Simulation summary

1. gaseous Cu(NEtMe), name: (ethylmethylamido)copper: G0W0@ωB97X-D3(BJ)//ωB97X-D3(BJ) (remark: not checked against measurements) binding energy of occupied level 7 (counted from the highest, with levels of like energy grouped) 12.1 eV, binding energy of occupied level 8 (counted from the highest, with levels of like energy grouped) 13.0 eV, binding energy of occupied level 9 (counted from the highest, with levels of like energy grouped) 13.8 eV, binding energy of occupied level 10 (counted from the highest, with levels of like energy grouped) 14.5 eV, binding energy of occupied level 11 (counted from the highest, with levels of like energy grouped) 14.9 eV, binding energy of occupied level 12 (counted from the highest, with levels of like energy grouped) 15.3 eV
2. gaseous CH2Br, name: bromomethyl radical: G0W0@ωB97X-D3(BJ)//ωB97X-D3(BJ) (remark: not checked against measurements) binding energy of occupied level 7 (counted from the highest, with levels of like energy grouped) 16.0 eV, binding energy of occupied level 8 (counted from the highest, with levels of like energy grouped) 16.3 eV, binding energy of occupied level 9 (counted from the highest, with levels of like energy grouped) 20.8 eV, binding energy of occupied level 10 (counted from the highest, with levels of like energy grouped) 21.7 eV, binding energy of occupied level 11 (counted from the highest, with levels of like energy grouped) 25.9 eV
3. gaseous MoO2H(iPr-amd), name: (N,N'-diisopropylacetamidinato)hydridodioxomolybdenum: G0W0@ωB97X-D3(BJ)//ωB97X-D3(BJ) (remark: not checked against measurements) binding energy of occupied level 7 (counted from the highest, with levels of like energy grouped) 12.1 eV, binding energy of occupied level 8 (counted from the highest, with levels of like energy grouped) 12.2 eV, binding energy of occupied level 9 (counted from the highest, with levels of like energy grouped) 12.8 eV, binding energy of occupied level 10 (counted from the highest, with levels of like energy grouped) 12.8 eV, binding energy of occupied level 11 (counted from the highest, with levels of like energy grouped) 12.9 eV, binding energy of occupied level 12 (counted from the highest, with levels of like energy grouped) 13.0 eV
4. gaseous BMe2(OSiMe3), name: dimethyl(trimethylsiloxy)borane: G0W0@ωB97X-D3(BJ)//ωB97X-D3(BJ) binding energy of occupied level 7 (counted from the highest, with levels of like energy grouped) 14.3 eV, binding energy of occupied level 8 (counted from the highest, with levels of like energy grouped) 14.6 eV, binding energy of occupied level 9 (counted from the highest, with levels of like energy grouped) 15.0 eV, binding energy of occupied level 10 (counted from the highest, with levels of like energy grouped) 15.1 eV, binding energy of occupied level 11 (counted from the highest, with levels of like energy grouped) 18.1 eV
5. gaseous ScCl2(SH), name: dichloro(sulfanyl)scandium: G0W0@ωB97X-D3(BJ)//ωB97X-D3(BJ) (remark: not checked against measurements) binding energy of occupied level 7 (counted from the highest, with levels of like energy grouped) 14.2 eV, binding energy of occupied level 8 (counted from the highest, with levels of like energy grouped) 22.1 eV, binding energy of occupied level 9 (counted from the highest, with levels of like energy grouped) 24.4 eV
6. gaseous SiMe2(OSiMe3), name: dimethyl(trimethylsiloxo)silicon: G0W0@ωB97X-D3(BJ)//ωB97X-D3(BJ) (remark: not checked against measurements) binding energy of occupied level 7 (counted from the highest, with levels of like energy grouped) 13.0 eV, binding energy of occupied level 8 (counted from the highest, with levels of like energy grouped) 13.7 eV, binding energy of occupied level 9 (counted from the highest, with levels of like energy grouped) 14.0 eV, binding energy of occupied level 10 (counted from the highest, with levels of like energy grouped) 14.4 eV, binding energy of occupied level 11 (counted from the highest, with levels of like energy grouped) 14.7 eV, binding energy of occupied level 12 (counted from the highest, with levels of like energy grouped) 15.0 eV
7. gaseous TaF2(OH), name: difluoro(hydroxo)tantalum: G0W0@ωB97X-D3(BJ)//ωB97X-D3(BJ) (remark: not checked against measurements) binding energy of occupied level 7 (counted from the highest, with levels of like energy grouped) 31.7 eV, binding energy of occupied level 8 (counted from the highest, with levels of like energy grouped) 36.2 eV
8. gaseous MoCpH(CO)2, name: dicarbonyl(cyclopentadienyl)hydridomolybdenum: G0W0@ωB97X-D3(BJ)//ωB97X-D3(BJ) (remark: not checked against measurements; a ground state's spin is unsure) binding energy of occupied level 7 (counted from the highest, with levels of like energy grouped) 13.9 eV, binding energy of occupied level 8 (counted from the highest, with levels of like energy grouped) 14.3 eV, binding energy of occupied level 9 (counted from the highest, with levels of like energy grouped) 14.7 eV, binding energy of occupied level 10 (counted from the highest, with levels of like energy grouped) 14.9 eV, binding energy of occupied level 11 (counted from the highest, with levels of like energy grouped) 15.1 eV, binding energy of occupied level 12 (counted from the highest, with levels of like energy grouped) 17.9 eV
9. gaseous CF3CH2CH3, name: 1,1,1-trifluoropropane: G0W0@ωB97X-D3(BJ)//ωB97X-D3(BJ) binding energy of occupied level 7 (counted from the highest, with levels of like energy grouped) 15.8 eV, binding energy of occupied level 8 (counted from the highest, with levels of like energy grouped) 16.4 eV, binding energy of occupied level 9 (counted from the highest, with levels of like energy grouped) 16.8 eV, binding energy of occupied level 10 (counted from the highest, with levels of like energy grouped) 16.9 eV, binding energy of occupied level 11 (counted from the highest, with levels of like energy grouped) 18.7 eV
10. gaseous MoCp(allyl)(CO)2, name: (allyl)dicarbonyl(cyclopentadienyl)molybdenum: G0W0@ωB97X-D3(BJ)//ωB97X-D3(BJ) (remark: not checked against measurements) binding energy of occupied level 7 (counted from the highest, with levels of like energy grouped) 13.5 eV, binding energy of occupied level 8 (counted from the highest, with levels of like energy grouped) 14.2 eV, binding energy of occupied level 9 (counted from the highest, with levels of like energy grouped) 14.2 eV, binding energy of occupied level 10 (counted from the highest, with levels of like energy grouped) 14.3 eV, binding energy of occupied level 11 (counted from the highest, with levels of like energy grouped) 14.6 eV, binding energy of occupied level 12 (counted from the highest, with levels of like energy grouped) 14.6 eV
11. gaseous GeH3(NH2), name: aminogermane: G0W0@ωB97X-D3(BJ)//ωB97X-D3(BJ) (remark: not checked against measurements) binding energy of occupied level 7 (counted from the highest, with levels of like energy grouped) 26.7 eV
12. gaseous RuO, name: ruthenium monoxide: G0W0@ωB97X-D3(BJ)//ωB97X-D3(BJ) (remark: not checked against measurements) binding energy of occupied level 7 (counted from the highest, with levels of like energy grouped) 12.0 eV, binding energy of occupied level 8 (counted from the highest, with levels of like energy grouped) 13.4 eV, binding energy of occupied level 9 (counted from the highest, with levels of like energy grouped) 13.6 eV, binding energy of occupied level 10 (counted from the highest, with levels of like energy grouped) 26.2 eV, binding energy of occupied level 11 (counted from the highest, with levels of like energy grouped) 28.0 eV
13. gaseous AlH(nPr), name: hydrido(propyl)aluminium: G0W0@ωB97X-D3(BJ)//ωB97X-D3(BJ) (remark: not checked against measurements) binding energy of occupied level 7 (counted from the highest, with levels of like energy grouped) 13.1 eV, binding energy of occupied level 8 (counted from the highest, with levels of like energy grouped) 13.5 eV, binding energy of occupied level 9 (counted from the highest, with levels of like energy grouped) 14.0 eV, binding energy of occupied level 10 (counted from the highest, with levels of like energy grouped) 15.4 eV, binding energy of occupied level 11 (counted from the highest, with levels of like energy grouped) 16.0 eV, binding energy of occupied level 12 (counted from the highest, with levels of like energy grouped) 19.4 eV
14. gaseous VEtCl3, name: trichloro(ethyl)vanadium: G0W0@ωB97X-D3(BJ)//ωB97X-D3(BJ) (remark: not checked against measurements) binding energy of occupied level 7 (counted from the highest, with levels of like energy grouped) 12.7 eV, binding energy of occupied level 8 (counted from the highest, with levels of like energy grouped) 13.0 eV, binding energy of occupied level 9 (counted from the highest, with levels of like energy grouped) 13.2 eV, binding energy of occupied level 10 (counted from the highest, with levels of like energy grouped) 13.3 eV, binding energy of occupied level 11 (counted from the highest, with levels of like energy grouped) 13.3 eV, binding energy of occupied level 12 (counted from the highest, with levels of like energy grouped) 13.6 eV
15. gaseous Ta(NtBu)(NEtMe)2, name: (tert-butylimido)bis(ethylmethylamido)tantalum: G0W0@ωB97X-D3(BJ)//ωB97X-D3(BJ) (remark: not checked against measurements) binding energy of occupied level 7 (counted from the highest, with levels of like energy grouped) 11.6 eV, binding energy of occupied level 8 (counted from the highest, with levels of like energy grouped) 11.8 eV, binding energy of occupied level 9 (counted from the highest, with levels of like energy grouped) 12.5 eV, binding energy of occupied level 10 (counted from the highest, with levels of like energy grouped) 12.7 eV, binding energy of occupied level 11 (counted from the highest, with levels of like energy grouped) 12.7 eV, binding energy of occupied level 12 (counted from the highest, with levels of like energy grouped) 13.2 eV
16. gaseous AlOF2, name: difluorooxoaluminium: G0W0@ωB97X-D3(BJ)//ωB97X-D3(BJ) (remark: not checked against measurements) binding energy of occupied level 7 (counted from the highest, with levels of like energy grouped) 16.2 eV, binding energy of occupied level 8 (counted from the highest, with levels of like energy grouped) 16.4 eV, binding energy of occupied level 9 (counted from the highest, with levels of like energy grouped) 17.1 eV, binding energy of occupied level 10 (counted from the highest, with levels of like energy grouped) 18.0 eV, binding energy of occupied level 11 (counted from the highest, with levels of like energy grouped) 29.4 eV, binding energy of occupied level 12 (counted from the highest, with levels of like energy grouped) 31.5 eV
17. gaseous SiClI3, name: chlorotriiodosilane: G0W0@ωB97X-D3(BJ)//ωB97X-D3(BJ) binding energy of occupied level 7 (counted from the highest, with levels of like energy grouped) 16.9 eV
18. gaseous SiH2(NHtBu)2, name: bis(tert-butylamino)silane (BTBAS): G0W0@ωB97X-D3(BJ)//ωB97X-D3(BJ) binding energy of occupied level 7 (counted from the highest, with levels of like energy grouped) 13.0 eV, binding energy of occupied level 8 (counted from the highest, with levels of like energy grouped) 13.4 eV, binding energy of occupied level 9 (counted from the highest, with levels of like energy grouped) 13.9 eV, binding energy of occupied level 10 (counted from the highest, with levels of like energy grouped) 14.1 eV, binding energy of occupied level 11 (counted from the highest, with levels of like energy grouped) 14.4 eV, binding energy of occupied level 12 (counted from the highest, with levels of like energy grouped) 15.1 eV
19. gaseous CoCl2(C2H4), name: dichloro(ethylene)cobalt: G0W0@ωB97X-D3(BJ)//ωB97X-D3(BJ) (remark: not checked against measurements) binding energy of occupied level 7 (counted from the highest, with levels of like energy grouped) 11.6 eV, binding energy of occupied level 8 (counted from the highest, with levels of like energy grouped) 11.9 eV, binding energy of occupied level 9 (counted from the highest, with levels of like energy grouped) 11.9 eV, binding energy of occupied level 10 (counted from the highest, with levels of like energy grouped) 12.0 eV, binding energy of occupied level 11 (counted from the highest, with levels of like energy grouped) 12.2 eV, binding energy of occupied level 12 (counted from the highest, with levels of like energy grouped) 12.4 eV
20. gaseous Ti(OMe), name: methoxotitanium: G0W0@ωB97X-D3(BJ)//ωB97X-D3(BJ) (remark: not checked against measurements; a ground state's spin is unsure) binding energy of occupied level 7 (counted from the highest, with levels of like energy grouped) 15.0 eV, binding energy of occupied level 8 (counted from the highest, with levels of like energy grouped) 21.5 eV, binding energy of occupied level 9 (counted from the highest, with levels of like energy grouped) 29.6 eV
21. gaseous n-C3F7, name: heptafluoropropyl radical: G0W0@ωB97X-D3(BJ)//ωB97X-D3(BJ) (remark: not checked against measurements) binding energy of occupied level 7 (counted from the highest, with levels of like energy grouped) 17.1 eV, binding energy of occupied level 8 (counted from the highest, with levels of like energy grouped) 17.6 eV, binding energy of occupied level 9 (counted from the highest, with levels of like energy grouped) 17.9 eV, binding energy of occupied level 10 (counted from the highest, with levels of like energy grouped) 18.5 eV, binding energy of occupied level 11 (counted from the highest, with levels of like energy grouped) 19.5 eV, binding energy of occupied level 12 (counted from the highest, with levels of like energy grouped) 19.9 eV
22. gaseous LaBr2(NH2), name: amidodibromolanthanum: G0W0@ωB97X-D3(BJ)//ωB97X-D3(BJ) (remark: not checked against measurements) binding energy of occupied level 7 (counted from the highest, with levels of like energy grouped) 16.0 eV, binding energy of occupied level 8 (counted from the highest, with levels of like energy grouped) 22.4 eV, binding energy of occupied level 9 (counted from the highest, with levels of like energy grouped) 24.9 eV, binding energy of occupied level 10 (counted from the highest, with levels of like energy grouped) 26.7 eV, binding energy of occupied level 11 (counted from the highest, with levels of like energy grouped) 26.7 eV, binding energy of occupied level 12 (counted from the highest, with levels of like energy grouped) 27.3 eV
23. gaseous BH(NHMe)2, name: bis(methylamino)borane: G0W0@ωB97X-D3(BJ)//ωB97X-D3(BJ) binding energy of occupied level 7 (counted from the highest, with levels of like energy grouped) 14.9 eV, binding energy of occupied level 8 (counted from the highest, with levels of like energy grouped) 15.6 eV, binding energy of occupied level 9 (counted from the highest, with levels of like energy grouped) 17.0 eV, binding energy of occupied level 10 (counted from the highest, with levels of like energy grouped) 17.8 eV